{"compound": "Cu2ZnHfS4", "space_group": "P-42m", "method": "r2SCAN", "C44 [GPa]": 27.58, "Poisson's ratio (Voigt–Reuss–Hill average)": 0.371, "longitudinal sound speed in the polycrystalline material [km s⁻¹]": 4.596, "aggregate shear-wave velocity VS [km s⁻¹]": 2.082, "Debye characteristic temperature from elastic data [K]": 258.5}
{"compound": "Y₅Ir₂", "system": "(001) slab, around 7 angstroms thick, outermost iridium swapped out for copper", "method": "PBEsol", "work function Φ [eV]": 3.3}
{"compound": "Ti₃FeIr₂ (101)", "space_group": "#123", "system": "t_film = 8.4 Å", "method": "HSE06", "remark": "doubtful", "mean density of states in a window of roughly ±0.2 eV centred on EF [states/eV per atom]": 0.381}
{"compound": "MoRu₂Ni (100)", "space_group": "#44", "system": "t_film = 6.8 Å", "method": "r2SCAN", "mean nearest-neighbour (NN) spacing [angstrom]": 2.512, "distance between the top and bottom atomic planes of the slab [angstrom]": 5.257, "minimum interatomic distance [angstrom]": 2.473}
{"compound": "ordered In₀.₂Ga₀.₈As₀.₆Sb₀.₄", "space_group": "#160", "method": "r2SCAN", "formation enthalpy [eV atom⁻¹]": -0.3}
{"compound": "Y₄CS₃", "space_group": "#139", "system": "Cl on the S site (site 1 of 2), 1/12 substitution", "method": "PET-OMAD-S (machine-learned potential)", "substitutional energy [eV]": 1.0}
{"compound": "Sc₅ZrRu₆", "space_group": "#12", "system": "Ta on the Sc site (site 3 of 3), 1/10 substitution", "method": "SOGGA", "remark": "doubtful: it includes the strain energy of another functional's geometry", "substitutional energy [eV]": -0.8}
{"compound": "BaZn₂Sb₂", "space_group": "#139", "system": "Si on the Sb site, 1/10 substitution", "method": "SevenNet-0 (machine-learned potential)", "substitutional energy [eV]": 0.8}
{"compound": "Ta₅Mo₂", "system": "(001) slab, t_film ≈ 14 Å, surface ∥ parent {310}_cubic, outermost Ta → V", "method": "r2SCAN", "mean density of states in a window of roughly ±0.2 eV centred on EF [states/eV per atom]": 0.859}
{"compound": "MgVI4", "space_group": "P2/m", "system": "sheet, 1 layer", "method": "HSE06+D3", "electron affinity χ [eV]": 2.8}
{"compound": "B₅P₂AsSb₂ (010)", "space_group": "#44", "system": "t_film = 3.4 Å", "method": "HISS", "electron affinity χ [eV]": 3.8}
{"compound": "ordered Cd₀.₂₅Zn₀.₇₅Se₀.₅Te₀.₅ (11-20)", "space_group": "#156", "system": "t_film = 10.5 Å", "method": "rMS-RPBEl", "ionization potential [eV]": 5.2}